We ran DFT-r2SCAN on Ti3SnO8 [P2] and found that its mean longitudinal polar phonon is 86 meV.
We ran DFT-r2SCAN on CdP₂ [No. 98] and found that its mean longitudinal polar phonon is 21 meV.
When matlockite-type PbIF is calculated with r2SCAN+rVV10 and r2SCAN, the mean longitudinal polar phonon is 21 meV.
We ran DFT-r2SCAN on Pb₃O₄ [No. 135] and found that its mean longitudinal polar phonon is 42 meV.
We ran r2SCAN+rVV10 and r2SCAN on ZrS₂ [No. 186] and found that its mean longitudinal polar phonon is 39 meV.
We ran r2SCAN+rVV10 and r2SCAN on RbTmS2 [R-3m] and found that its mean longitudinal polar phonon is 35 meV.
When NiK₂P₂ [No. 63] is calculated with DFT-r2SCAN, the mean longitudinal polar phonon is 20 meV.
We ran DFT-r2SCAN on Zr₂La₂O₇ [No. 12] and found that its mean longitudinal polar phonon is 68 meV.
When BZT (Ta₂ZnBa₃O₉) is calculated with DFT-r2SCAN, the mean longitudinal polar phonon is 68 meV.
When SnS [No. 36] is calculated with r2SCAN+rVV10 and r2SCAN, the mean longitudinal polar phonon is 31 meV.
When C₃H₅NO₂SZn [No. 19] is calculated with r2SCAN+rVV10 and r2SCAN, the mean longitudinal polar phonon is 28 meV.
We ran DFT-r2SCAN on CrCa₂N₃ [No. 2] and found that its mean longitudinal polar phonon is 54 meV.
When BiScO3 [R3m] is calculated with DFT-r2SCAN, the mean longitudinal polar phonon is 67 meV.
When BaGeB2Se6 [P1] is calculated with DFT-r2SCAN, the mean longitudinal polar phonon is 17 meV.
We ran DFT-r2SCAN on Ga₅La₃O₁₂ [No. 230] and found that its mean longitudinal polar phonon is 67 meV.
When InSb2S4Cl [C2/m] is calculated with r2SCAN+rVV10 and r2SCAN, the mean longitudinal polar phonon is 26 meV.